First-principles data

Co₂P₂SeS [P2₁] was studied in LDA (VWN) (remark: doubtful: it includes the strain energy of another functional's geometry), where its ΔE_mix vs. P213 CoPS and P213 CoPSe equals 15.97 meV per atom.